Simulation summary

When the reaction O-H* + Ru(EtCp)2 → O-Ru(EtCp)* + EtCpH (Ru(EtCp)2 = bis(ethylcyclopentadienyl)ruthenium) at a full inhibitor layer of (dimethylamino)dimethyl(3,3,3-trifluoropropyl)silane (bound by SiMe2(C2H4CF3)(NMe2) + H* → SiC5H10F3* + C2H7N; 0.7 per nm²) on SiOCH, modeled as methylated amorphous SiO$_2$ with 2.8 Si-CH$_3$ and 1.4 OH per nm² (1.45 nm² supercell, gas pressure 10 Pa) is calculated with transition-state theory on rev-vdW-DF2//r2SCAN+rVV10 (remark: not checked against measurements; an unconfirmed saddle; includes a rearrangement of the surface; one patch of a glass that a learned potential made; the slab may have a lower form; with estimated vibrations), the Arrhenius activation energy referenced to the adsorbed state at 250 °C is 2.44 eV, the decadic logarithm of the rate coefficient in s⁻¹ for reaction out of the adsorbed state at 250 °C is -10.3, the log k$_b$ (base 10, backward reaction, s⁻¹) at 250 °C is 6.5 and the log10 of the reaction probability per impingement at T = 250 °C is -23.6.